Simulation summary

AgCu [P4/mmm]
functional: mBEEF
DOS within ~0.2 eV of EF: 0.273 states/eV per atom

Ir₃Rh [P6₃/mmc], (0001) surface, d_slab = 6.6 Å
functional: r2SCAN+rVV10
DOS within ~0.2 eV of EF: 1.685 states/eV per atom

BaAuGa₂ [Cmcm]
functional: WC
DOS within ~0.2 eV of EF: 0.454 states/eV per atom

LaRuPdSi2 [I-4m2], (100) surface, 12.3 Å film
functional: vdW-DF2
DOS within ~0.2 eV of EF: 0.496 states/eV per atom

Pd₅Ge [C2/m], (1 1 0) surface, d_slab = 4.4 Å
functional: r2SCAN meta-GGA
DOS within ~0.2 eV of EF: 0.745 states/eV per atom

ScNbB₃ [Cmcm], (0 0 1) surface, d_slab = 10.9 Å
functional: optPBE-vdW
DOS within ~0.2 eV of EF: 0.419 states/eV per atom

NbFe2In [Fm-3m], (110) surface, 6.4 Å film
functional: r2SCAN meta-GGA
DOS within ~0.2 eV of EF: 0.945 states/eV per atom
near-EF spin polarization: -21.83 %
maximum spin magnetic moment on a single atom: 2.937 μ_B

YPt₂In [P2₁/m], (0 1 0) surface, d_slab = 10.9 Å
functional: r2SCAN meta-GGA
remark: doubtful
DOS within ~0.2 eV of EF: 0.485 states/eV per atom